DFT results

Task: estimate the DFT (r2SCAN) result for Ga₂PdY₃ (P4/mmm).
Answer: lowest zone-centre optic mode frequency (negative when imaginary) 71.48 cm-1

Task: estimate the DFT (r2SCAN) result for TaMo (Cmmm).
Answer: a 3.222 Å, b-axis length 4.670 Å, c-axis length 4.450 Å, volumetric mass density 13.73 g/cm3 and mean distance to the closest neighbouring atom 2.747 Å

Q: What does DFT (PBEsol) give for Sn₅SiC₆ (Cm)?
A: The formation energy per atom is 0.80 eV/atom.

Task: estimate the hybrid DFT (HSE06) result for NbYO₄ (P2/c).
Answer: average distance between Nb and its 6 nearest neighbours 2.019 Å

Experimentally, unstrained AlAs (F-43m) has a smallest direct gap of 3.13 eV (Gamma-Gamma).
Task: estimate the DSH result for zinc-blende AlAs (F4̄3m) (+1.2% shear strain between [001] and [110]).
Answer: computed direct band gap 2.944 eV

Q: What does PET-OMat-S (machine-learned potential) give for PtSrGe₃ (I4mm) (remark: without LO-TO splitting)?
A: The ω_max(Γ) is 218 cm-1.

Task: estimate the rVV10 result for Sn3Ge3Se2Te4 (Cm) (at 4.5 GPa).
Answer: computed direct band gap 0.243 eV

Q: What does vdW-DF2 give for V4C2SSe (P-6m2)?
A: The average volume per atom is 12.8 Å³/atom.

Task: estimate the DFT (PBEsol) result for Ni₃MnY₂Ge₄ (C222).
Answer: average distance between Ni and its 4 nearest neighbours 2.331 Å

Task: estimate the PBEsol+SOC result for TiAg2 (I4/mmm).
Answer: net magnetization 0.16 μB/atom

Q: What does DFT (PBEsol) give for CsNaSeF6 (P312) (+1% biaxial strain in the (0001) plane)?
A: The lowest zone-centre optic mode frequency (negative when imaginary) is 48.57 cm-1, the mean high-frequency relative permittivity is 2.136, the static refractive index n(0) averaged over directions is 1.461 and the birefringence Δn (ne − no) is -0.006.

Task: estimate the HISS+SOC result for ordered Mo₀.₇₅W₀.₂₅O₃ (P1) (+3% biaxial strain in the (001) plane, other dimensions held).
Answer: computed VBM–CBM gap 3.55 eV